Calculated properties

LAK on r2SCAN geometries gives an O atom (bonded to 3 In and 1 Ga; 3.65 Å from the defect) at an O vacancy (charge +2; the missing O was bonded to 3 In; nearest metals In at 2.2 Å, In at 2.5 Å, Ga at 2.7 Å, Zn at 2.7 Å and Zn at 2.8 Å) in amorphous phase of In-Ga-Zn-O with 2:1:1 cation stoichiometry (remark: such values missed their lab check; a learned potential made the glass; includes a lasting rearrangement of the glass) a C_Q(¹⁷O) of 3.36 MHz.

HSE06 on r2SCAN geometries gives an O atom (bonded to 3 Ga at 1.86 to 1.97 Å) in a-Ga-Zn-O (cation ratio Ga:Zn = 5:1) (defect-free, quenched sample 1) (remark: such values missed their lab check; a learned potential made the glass) a C_Q(¹⁷O) of 5.84 MHz.

r2SCAN with semicore states predicts that an O atom (bonded to 4 In at 2.15 to 2.22 Å) (the highest in coupling of 3 such) in amorphous phase of In-Ga-Zn-O with 5:1:3 cation stoichiometry (defect-free, quenched sample 1) (remark: such values missed their lab check; a learned potential made the glass) has a C_Q(¹⁷O) of 2.62 MHz.

HSE06 on r2SCAN geometries gives an O atom (bonded to 1 Ga and 3 Zn; to 1 Ga and 2 Zn without the defect; 3.22 Å from the defect) at an O vacancy holding two H (charge +2; as one H on metal and a hydroxyl; the missing O was bonded to 2 Ga and 2 Zn; nearest metals Ga at 1.8 Å, Zn at 2.6 Å, Zn at 2.9 Å, Ga at 3.0 Å and Zn at 3.1 Å) in a-Ga-Zn-O (cation ratio Ga:Zn = 1:1) (remark: such values missed their lab check; a learned potential made the glass; the sign means little, as η is near 1) a C_Q(¹⁷O) of 3.00 MHz.

r2SCAN gives an O atom (bonded to 2 In and 2 Zn; 3.42 Å from the defect) at an O vacancy holding one H (charge +1; as H on metal; the missing O was bonded to 4 In; nearest metals In at 2.0 Å, In at 2.3 Å, In at 2.4 Å, In at 2.4 Å and In at 3.4 Å) in amorphous In-Ga-Zn oxide (In:Ga:Zn = 3:1:2) (remark: such values missed their lab check; a learned potential made the glass; the structure isn't a minimum in HSE06; includes a lasting rearrangement of the glass) a C_Q(¹⁷O) of 2.41 MHz and an EFG asymmetry parameter η of 0.46.

LAK on r2SCAN geometries predicts that an O atom (bonded to 3 Ga; 3.60 Å from the defect) at interstitial H (charge +1; as a hydroxyl; nearest metals Ga at 2.4 Å, Ga at 2.5 Å, Ga at 2.8 Å, Ga at 3.3 Å and Ga at 3.3 Å) in glassy Ga2O3 (remark: such values missed their lab check; a learned potential made the glass; includes a lasting rearrangement of the glass) has a C_Q(¹⁷O) of 5.08 MHz.

r2SCAN predicts that an O atom (bonded to 2 In and 2 Zn; 2.96 Å from the defect) at interstitial H (charge -1; as H on metal; nearest metals Zn at 1.6 Å, Zn at 1.9 Å, In at 2.9 Å, Zn at 3.0 Å and Zn at 3.0 Å) in a-In-Zn-O (cation ratio In:Zn = 1:3) (remark: such values missed their lab check; a learned potential made the glass; usually not the lowest form at this charge) has a C_Q(¹⁷O) of -1.96 MHz and an EFG asymmetry parameter η of 0.30.

r2SCAN predicts that an O atom (bonded to 2 In, 1 Ga and 1 Zn; 2.91 Å from the defect) at an O vacancy (charge +2; the missing O was bonded to 3 In and 1 Ga; nearest metals In at 2.4 Å, In at 2.6 Å, Ga at 2.7 Å, In at 3.0 Å and Zn at 3.6 Å) in amorphous InGaZnO4 with a low mass density of 4.75 g cm⁻³ (remark: such values missed their lab check; a learned potential made the glass; the structure isn't a minimum in HSE06; includes a lasting rearrangement of the glass) has a C_Q(¹⁷O) of 1.22 MHz and an EFG asymmetry parameter η of 0.11.